With DFT-HSE06, we obtain for the (110) V4Pt5Au surface (space group P4/mmm, #123) (7.6 Å thin film) a calculated E_gap of 0.0 eV.
With DFT-r2SCAN, we obtain for an ultrathin sheet of 4H-silver iodide (1-layer slab) a directional harmonic mean hole mass ⟨1/m_h*⟩⁻¹ of 0.571 mₑ.
With DFT-PBEsol, we obtain for a (001)-oriented slab of CsAgCl2 (~11 Å thick, outermost Ag replaced by Na) a mean distance to the closest neighbouring atom of 2.774 Å, a height difference Δz between the highest and lowest atoms of 9.486 Å and a substituent–host nearest-neighbor distance in the film of 2.605 Å.
Calculations on Pt2NiCu5 (space group R3m, #160) with PET-OMat-S (machine-learned potential) yield an average volume per atom of 13 A^3/atom.
With DFT-r2SCAN, we obtain for Sn2Si5GeC2 (space group Cm, #8) a mean Si NN distance of 2.042 Å and a mean Ge NN distance of 2.386 Å.
With OFR2, we obtain for the (100) surface of SrRh2Sn2 (space group I4/mmm) (8.8 Å film) a workfunction of 3.8 eV.
With DFT-PBEsol, we obtain for Mg3SeS2 (space group Pm, #6) a conduction-band effective mass of 0.23 mₑ.
Calculations on a S substitutional on O (S_O) in lutetia (space group R-3c, #167) (1 of 18 replaced) with DFT-HSE06 yield a ΔE_sub of 3.3 eV.
Calculations on the (001) Pt2Cu surface (space group I4/mmm, #139) (5.6 Å thin film) with DFT-HSE06 yield a workfunction of 5.9 eV.
Calculations on a neutral Cu-on-Ge antisite in Cu2MnGeS4 (space group Pmn21) (32-atom cell) with r2SCAN+rVV10 yield a cell spin magnetic moment of 17 μB and a largest local spin magnetic moment μ_spin of 4.194 μB.
Calculations on an ultrathin sheet of MnPt3O8 (space group R-3m, #166) (2 layers thick) with rVV10 (remark: not the ground state) yield an E_vac − E_VBM of 7.3 eV.
Calculations on Lu substituting for Ta in wolframite-type ScTaO4 (space group P2/c) (25% Lu) with DFT-r2SCAN yield a cell spin magnetic moment of 2 μB and a largest local spin magnetic moment μ_spin of 0.612 μB.
With DFT-r2SCAN, we obtain for the (110) ZrPd5In4 surface (space group P4/mmm, #123) (4.7 Å thin film) a workfunction of 4.3 eV.
With DFT (LDA), we obtain for a neutral La vacancy (site 2 of 2) in LaZnAl (space group Imm2) (24-atom cell, from the pure elements) (remark: doubtful: it includes the strain energy of another functional's geometry) an E_form of 3.1 eV.
Calculations on rock-salt indium monotelluride with PBEsol+SOC yield a density of states within about 0.4 eV of the Fermi energy of 0.455 states/eV per atom.
With MS-PBEl, we obtain for a neutral H interstitial in HfSnGe2O8 (space group Imm2) (36-atom cell, from the pure elements) (remark: doubtful: it includes the strain energy of another functional's geometry) an E_form of 1.5 eV.
Calculations on TaCo2Ni (space group P4/mmm, #123) with PBEsol+DMFT yield a maximum long-time d-shell magnetic moment in the paramagnetic phase of 0.257 μB and a maximum equal-time d-shell moment of 1.433 μB.
Calculations on a neutral Sb-on-As antisite (Sb_As) (site 1 of 2) in In4Al4As3Sb5 (space group Cm, #8) (32 atoms per supercell, pure elements as reference) with DFT-r2SCAN yield an E_form of 0.5 eV.
With DFT-PBEsol, we obtain for a Hg substitutional on Ga (Hg_Ga) in UCoGa (space group P-62m, #189) (16.7% Hg-doped) a density of states within about 0.4 eV of the Fermi energy of 1.545 states/eV per atom, a spin polarization near E_F of 39.51 %, a cell spin magnetic moment of 6.108 μB and a largest local spin magnetic moment μ_spin of 1.076 μB.
Calculations on a Hf substitutional on Sc (Hf_Sc) (site 3 of 3) in Sc5Pt4Sn (space group P4/mmm, #123) (1 of 20 replaced) with DFT-r2SCAN yield a density of states within about 0.4 eV of the Fermi energy of 0.621 states/eV per atom.
Calculations on the (110) Fe4Co5 surface (space group I4/mmm, #139) (11.9 Å thin film) with EV93 yield a workfunction of 4.3 eV.
Calculations on YMnPdSi2 (space group I-4m2, #119) with PET-OMat-S (machine-learned potential) (remark: without LO-TO splitting) yield an ω_max(Γ) of 371 cm-1.
Calculations on a neutral Te-on-Pb antisite (Te_Pb) in Pb2CdSeTe2 (space group P-3m1, #164) (24 atoms per supercell, pure elements as reference) with DFT-HSE06 yield an E_form of 1.5 eV.
With DFT-PBEsol, we obtain for a P substitutional on O (P_O) (site 1 of 3) in strontium orthostannate (space group P4_2/ncm, #138) (1 of 16 replaced) (remark: doubtful: the moment doesn't fit the electron count, so bands are partly filled on this k-mesh) a cell spin magnetic moment of 0.750 μB and a largest local spin magnetic moment μ_spin of 0.323 μB.